Calculated properties

At the PBEsol ΔSCF on r²SCAN+rVV10 geometries level, a C atom (bonded to 2 C and N) of intact adsorbed aniline on hydroxyl-terminated alpha-Al2O3(1-102) with 4.1 terminal and 4.1 bridging OH groups per square nanometer (adsorbed at an areal density of 0.82/nm²) (remark: not checked against measurements) shows a C 1s core-level shift relative to C bonded to N and 2 C in gas-phase aniline of -0.52 eV.
At the r²SCAN ΔSCF on r²SCAN+rVV10 geometries level, a C atom (bonded to 3 H and Pt; C-Pt 2.12 Å; one of 2 alike) of intact adsorbed Pt(MeCp)Me3 on bare Si(100), with buckled dimers (p(2×2)) (coverage 0.85 per nm²) (remark: not checked against measurements; partly dissociated, with a bond stretched by over 18%; at best metastable, as a reacted form is lower) shows a core-level C 1s binding-energy shift (relative to C bonded to 3 H and Pt in gaseous Pt(MeCp)Me3) of -1.20 eV, an initial-state part of the C 1s shift (relative to C bonded to 3 H and Pt in gaseous Pt(MeCp)Me3) of 0.35 eV and a final-state (screening) part of the C 1s shift (relative to C bonded to 3 H and Pt in gaseous Pt(MeCp)Me3) of -1.55 eV.
At the PBEsol ΔSCF on r²SCAN+rVV10 geometries level, a C atom (in C10H10O3Y; bonded to H, O and 2 C; one of 2 alike) of the adsorbed product of the step O-Y(C5H5)2* + O3 → O-Y(C5H5)(C5H5O3)* (earlier: YCp3 binds at O-H and loses Cp as CpH) on hydroxylated α-cristobalite SiO2(101) (single silanols, 4.9 OH/nm²) (adsorbed at an areal density of 0.61/nm²) (remark: not checked against measurements; the product may have lower forms) shows a core-level C 1s binding-energy shift (relative to C bonded to H, 2 C and Y in gaseous YCp3) of 1.94 eV.
At the r²SCAN ΔSCF on r²SCAN+rVV10 geometries level, a C atom (bonded to 2 H, O and C; one of 4 alike) of intact adsorbed Si(OEt)4 on clean (100) surface of germanium with p(2×2) ordering of buckled dimers (adsorbed at an areal density of 0.78/nm²) (remark: not checked against measurements) shows a core-level C 1s binding-energy shift relative to C bonded to 2 H, O and C in gaseous Si(OEt)4 of -0.22 eV, an initial-state part of the C 1s shift (relative to C bonded to 2 H, O and C in gaseous Si(OEt)4) of 1.13 eV and a final-state (screening) part of the C 1s shift (relative to C bonded to 2 H, O and C in gaseous Si(OEt)4) of -1.35 eV.
At the HSE06 ΔSCF on r²SCAN+rVV10 geometries level, a C atom (in C2H6Al; bonded to 3 H and Al; one of 2 alike) of the adsorbed product of the step O-H* + AlMe3 → O-AlMe2* + CH4 on (0001) face of hexagonal-phase La2O3 after hydroxylation, with OH at an areal density of 10.0 nm⁻² (adsorbed at an areal density of 0.83/nm²) (remark: not checked against measurements; one of several forms of this termination; the surface is metastable, as it has a lower form; the product may have lower forms; a little less sure, as it converged slowly) shows a chemical shift of the carbon 1s binding energy relative to carbon bound to 3 H and Al in vapour-phase trimethylaluminium of -2.20 eV.
At the HSE06 ΔSCF on r²SCAN+rVV10 geometries level, a C atom (in C4H10AlO; bonded to 3 H and C; one of 2 alike) of reacted AlMe2(OiPr) (split into C4H10AlO (on Hf and O) and CH3 (on Hf)) on clean (001) face of HfO2 in the monoclinic phase (adsorbed at an areal density of 0.95/nm²) (remark: not checked against measurements; the surface is metastable, as it has a lower form; other products may be lower) shows a C 1s binding energy shift relative to C bonded to 3 H and C in gas-phase AlMe2(OiPr) of 0.01 eV.
According to PBEsol ΔSCF on r²SCAN+rVV10 geometries, a C atom (bonded to 4 C; one of 2 alike) of intact adsorbed 2,2,6,6-tetramethyl-3,5-heptanedione (enol) on clean Mo(110) (adsorbed at an areal density of 0.65/nm²) (remark: not checked against measurements) has a core-level C 1s binding-energy shift (relative to C bonded to 4 C in gaseous Hthd, a mean over 2 such atoms, after adding the adsorbate-free surface's work function) of -0.69 eV.
At the PBEsol ΔSCF on r²SCAN+rVV10 geometries level, a C atom (bonded to 3 H and N; one of 6 alike) of intact adsorbed ZrCp(NMe2)3 on distorted form of the adsorbate-free c-TaN(100) surface (adsorbed at an areal density of 0.65/nm²) (remark: not checked against measurements; the thin slab distorts; the surface is metastable, as it has a lower form; the slab is probably too thin, so it may be 0.4 eV off) shows a C 1s XPS chemical shift vs. C bonded to 3 H and N in gas-phase CpZr[N(CH3)2]3 (adsorbate-free surface work function added) of -1.39 eV.
According to r²SCAN ΔSCF on r²SCAN+rVV10 geometries, a C atom (in C5H14NOSn; bonded to 3 H and C; one of 2 alike) of the adsorbed product of the step O-Sn(iPr)(NMe2)2* + H2O → O-Sn(iPr)(NMe2)(OH)* + HNMe2 (earlier: Sn(iPr)(NMe2)3 binds at O-H and loses NMe2 as HNMe2) on amorphous InGaZnO4 with 6.9 OH groups/nm² (adsorbed at an areal density of 0.86/nm²) (remark: not checked against measurements; one small patch, and a learned potential made the glass; the surface is metastable, as it has a lower form; the product may have lower forms) has a core-level C 1s binding-energy shift (relative to C bonded to 3 H and C in gaseous Sn(iPr)(NMe2)3) of -0.50 eV, an initial-state part of the C 1s shift (relative to C bonded to 3 H and C in gaseous Sn(iPr)(NMe2)3) of 0.20 eV and a final-state (screening) part of the C 1s shift (relative to C bonded to 3 H and C in gaseous Sn(iPr)(NMe2)3) of -0.70 eV.
According to RPBE ΔSCF on r²SCAN+rVV10 geometries, a C atom (bonded to H and 2 C, and to Ru of the surface; C-C 1.45 to 1.53 Å, C-surface Ru 2.18 Å; one of 2 alike) of intact adsorbed CpH on Ru(0001), with a quarter layer of O in hcp hollows (2×2) (coverage 0.99 per nm²) (remark: not checked against measurements; a bond of the surface opens) has a core-level C 1s binding-energy shift (relative to C bonded to H and 2 C in gaseous CpH, a mean over 2 such atoms, after adding the adsorbate-free surface's work function) of -1.53 eV.
According to r²SCAN ΔSCF on r²SCAN+rVV10 geometries, a C atom (bonded to H, 2 C and Hf) of intact adsorbed HfCp(NMe2)3 on bare (0001)-oriented β-Si3N4 surface (adsorbed at an areal density of 0.67/nm²) (remark: not checked against measurements; the surface is metastable, as it has a lower form; partly dissociated, with a bond stretched by over 18%; at best metastable, as a reacted form is lower; less sure, as electrons probably drifted into a level that the hole pulls down) has a C 1s CLS (zero at C attached to H, 2 C and Hf in gas-phase Hf(C5H5)(NMe2)3) of -0.19 eV and a screening (final-state) part of the C 1s binding-energy shift vs. C bonded to H, 2 C and Hf in gas-phase cyclopentadienyltris(dimethylamido)hafnium of -1.26 eV.
According to r²SCAN ΔSCF, the boron–scandium complex (B_Si–Sc_Si) in 4H-carborundum (4H polytype, charge 0, on the Si site with 4 C at 1.88 to 1.89 Å, atom: C with 1 B at 1.61 Å, 1 C at 1.84 Å, 2 Si at 1.99 to 2.00 Å and 1 Sc at 2.34 Å, 1.6 Å from the defect) (remark: such values missed their lab check) has a ΔE_B(C 1s) relative to the same site in the perfect lattice of 1.28 eV, a C 1s binding energy minus its site-averaged value in the defect-free lattice of 1.25 eV, a C 1s initial-state CLS vs. the equivalent site in defect-free bulk of 1.75 eV and a screening contribution to the C 1s binding-energy shift with respect to the corresponding site in the pristine crystal of -0.47 eV.
At the r²SCAN ΔSCF on r²SCAN+rVV10 geometries level, a C atom (in C5H4; bonded to H and 2 C, and to 2 W of the surface; one of 2 alike) of the adsorbed product of the step C5H5* → C5H4* + H* (earlier: Cp is adsorbed alone) on bare W(110) (coverage 0.88 per nm²) (remark: not checked against measurements; the product may have lower forms) shows a core-level C 1s binding-energy shift (relative to C bonded to H and 2 C in gaseous CpH, C-C 1.35 to 1.46 Å, after adding the adsorbate-free surface's work function) of -0.59 eV, an initial-state part of the C 1s shift (relative to C bonded to H and 2 C in gaseous CpH, C-C 1.35 to 1.46 Å, after adding the adsorbate-free surface's work function) of 2.56 eV and a final-state (screening) part of the C 1s shift (relative to C bonded to H and 2 C in gaseous CpH, C-C 1.35 to 1.46 Å, after adding the adsorbate-free surface's work function) of -3.15 eV.
According to PBEsol ΔSCF on r²SCAN+rVV10 geometries, a C atom (in C3H9Si; bonded to 3 H and Si; C-Si 1.88 Å) of reacted SiMe3Cl (split into C3H9Si (on O) and Cl (on Zn)) on pristine wurtzite ZnO(10-10) (adsorbed at an areal density of 0.75/nm²) (remark: not checked against measurements; other products may be lower) has a C 1s binding energy shift relative to C bonded to 3 H and one Si in gas-phase SiMe3Cl of -0.85 eV.
According to PBEsol ΔSCF on r²SCAN+rVV10 geometries, a C atom (in C4H13N2OTi; bonded to 3 H and N; one of 4 alike) of the adsorbed product of the step O-Ti(NMe2)3* + OH → O-Ti(NMe2)2(OH)* + NMe2 (earlier: Ti(NMe2)4 binds at O-H and loses NMe2 as HNMe2) on hydroxylated anatase TiO2(001) surface (4.7 terminal OH/nm²) (adsorbed at an areal density of 0.78/nm²) (remark: not checked against measurements; the real surface's full reconstruction is left out; the product may have lower forms) has a core-level C 1s binding-energy shift relative to C bonded to 3 H and N in gaseous Ti(NMe2)4, a mean over 8 such atoms of -0.34 eV.
According to r²SCAN ΔSCF on r²SCAN+rVV10 geometries, a C atom (in C10H10ClHf; bonded to H, 2 C and Hf; one of 10 alike) of reacted HfCp2Cl2 (split into C10H10ClHf (on O) and Cl (on Zr)) on hydroxyl-covered monoclinic ZrO2(-111) with a bridging OH density of 4.5 × 10¹⁴ cm⁻² (adsorbed at an areal density of 0.75/nm²) (remark: not checked against measurements; other products may be lower) has a core-level C 1s binding-energy shift (relative to C bonded to H, 2 C and Hf in gaseous HfCp2Cl2) of -0.60 eV, an initial-state part of the C 1s shift (relative to C bonded to H, 2 C and Hf in gaseous HfCp2Cl2) of 0.24 eV and a final-state (screening) part of the C 1s shift (relative to C bonded to H, 2 C and Hf in gaseous HfCp2Cl2) of -0.84 eV.
At the HSE06 ΔSCF on r²SCAN+rVV10 geometries level, a C atom (in C11H19O2; bonded to H and 2 C) of reacted 2,2,6,6-tetramethyl-3,5-heptanedione (enol) (split into C11H19O2 (on Cu) and H (on O)) on clean (111) surface of Cu2O (adsorbed at an areal density of 0.81/nm²) (remark: not checked against measurements; another termination may be more stable; the surface is metastable, as it has a lower form; includes a rearrangement of the slab; other products may be lower; less sure, as electrons probably drifted into a level that the hole pulls down) shows a core-level C 1s binding-energy shift (relative to C bonded to H and 2 C in gaseous Hthd) of -0.47 eV.
According to PBEsol ΔSCF on r²SCAN+rVV10 geometries, a C atom (in C6H18HfN3; bonded to 3 H and N; C-N 1.45 Å) of the adsorbed product of the step Hf(NMe2)4 → Hf(NMe2)3* + NMe2* on bare Ir(111) (coverage 0.98 per nm²) (remark: not checked against measurements; the product may have lower forms; the hole is probably overscreened in this small cell) has a core-level C 1s binding-energy shift (relative to C bonded to 3 H and N in gaseous Hf(NMe2)4, a mean over 8 such atoms, after adding the adsorbate-free surface's work function) of 0.32 eV.
According to PBEsol ΔSCF on r²SCAN+rVV10 geometries, a C atom (in C2H5Zn; bonded to 2 H, C and Zn) of the adsorbed product of the step S-H* + ZnEt2 → S-ZnEt* + C2H6 on cubic (zinc-blende) ZnS(110) with a 1:1 H2S:top-layer Zn ratio, one third of the H2S split to SH + H (adsorbed at an areal density of 0.82/nm²) (remark: not checked against measurements; the surface is metastable, as it has a lower form; the product may have lower forms) has a core-level C 1s binding-energy shift relative to C bonded to 2 H, C and Zn in gaseous ZnEt2 of -1.97 eV.
At the r²SCAN ΔSCF on r²SCAN+rVV10 geometries level, a C atom (bonded to H, 2 C and Zr; one of 5 alike) of intact adsorbed ZrCp(NMe2)3 on clean (110) surface of RuAl (adsorbed at an areal density of 1.00/nm²) (remark: not checked against measurements; the hole is probably overscreened in this small cell; a charge-transfer final state, so the main line may lie higher) shows a core-level C 1s binding-energy shift (relative to C bonded to H, 2 C and Zr in gaseous ZrCp(NMe2)3, after adding the adsorbate-free surface's work function) of -0.12 eV.
According to PBEsol ΔSCF on r²SCAN+rVV10 geometries, a C atom (bonded to H, 2 C and Co, and to Rh of the surface) of intact adsorbed CoCp2 on bare Rh(111) (coverage 1.01 per nm²) (remark: not checked against measurements; partly dissociated, with a bond stretched by over 18%; includes a rearrangement of the slab) has a C 1s BE shift from C with 4 bonded H neighbors in CH4 vapor (WF of the adsorbate-free surface added) of -1.07 eV.